With PBEsol, we obtain for the (110) surface of MgScPtAu [F-43m] (11.5 Å film) a work function of 3.95 eV. With HSE06, we obtain for a slab model of the (100) surface of Y2RhNiAl (about 8 Å thick, orientation given in the ordered crystal's axes, with gallium in place of the outermost aluminum) (remark: doubtful: this k-mesh is coarse for a metal) a work function of 3.48 eV. Calculations on a (100)-oriented surface of NaOsO3 [Pnma] (slab thickness = 10.7 Å) with HSE06 (remark: doubtful) yield a work function of 5.34 eV. Calculations on the (101) surface of TaW4Mo5 [P4/mmm] (12.4 Å film) with HSE06 yield a work function of 3.86 eV.